formula, case, functional, remark, "E_th (thermochemical, 0 K) [eV]"
gas-phase electron-impact dissociative ionization e + HfCl2 → HfCl⁺ + Cl + 2e, -, PBE0-D3(BJ)//ωB97X-D3(BJ), not checked against measurements, 12.17
gas-phase dissociative electron attachment e⁻ + GaMe2(NSi2H6) → GaMe(NSi2H6)⁻ + CH3, -, CCSD(T)//ωB97X-D3(BJ), not checked against measurements, 1.42
I⁻ production by DEA to gas-phase RuO2I2 with RuO2I as the neutral fragment, -, r2SCAN-D4//ωB97X-D3(BJ), not checked against measurements, -1.30
gas-phase dissociative ionization e⁻ + InH3(OMe2) → InH3⁺ (as loosely held pieces) + Me2O + 2 e⁻, -, B2GP-PLYP-D3(BJ)//ωB97X-D3(BJ), not checked against measurements, 10.08
reaction SbF2Cl(g) + e⁻ → SbFCl⁺(g) + F⁻(g) + e⁻, -, r2SCAN-D4//ωB97X-D3(BJ), not checked against measurements, 10.01
ion-pair production in the gas phase (e + Co(SiH3)(CO)4 → Co(CO)4⁺ + SiH3⁻ + e), -, B2GP-PLYP-D3(BJ)//ωB97X-D3(BJ), not checked against measurements; the double hybrid and the other functionals disagree; a ground state's spin is unsure, 10.81
the gas-phase dissociative ionization e⁻ + GaCl2(SMe) → GaCl(SMe)⁺ + Cl + 2 e⁻, -, ωB97M-V//ωB97X-D3(BJ), not checked against measurements, 11.59
gas-phase electron-impact dissociative ionization e + MoO2Br2 → MoOBr2⁺ + O + 2e, -, PBE0-D3(BJ)//ωB97X-D3(BJ), not checked against measurements, 14.79
gas-phase dissociative electron attachment e⁻ + Ru(dmae) → Ru⁻ + dmae, dmae: 2-dimethylaminoethoxo, r2SCAN-D4//ωB97X-D3(BJ), not checked against measurements; a ground state's spin is unsure; an atom's spin-orbit lowering may be too small, 2.21
gas-phase dissociative electron attachment e⁻ + HfF4(thf) → HfF3(thf)⁻ + F, thf: tetrahydrofuran, r2SCAN-D4//ωB97X-D3(BJ), not checked against measurements, 6.58
gas-phase dissociative ionization e⁻ + PO(OMe) → PO⁺ + OCH3 + 2 e⁻, -, B2GP-PLYP-D3(BJ)//ωB97X-D3(BJ), not checked against measurements, 12.64
the gas-phase ion-pair formation e⁻ + Ag(allyl) → Ag⁺ + allyl⁻ + e⁻, -, CCSD(T)//ωB97X-D3(BJ), not checked against measurements, 8.41